{"formula": "LaH2S2Cl", "sg": "P21/m, no. 11", "xc": "HSE06 hybrid DFT", "calculated VBM–CBM gap [eV]": 3.8}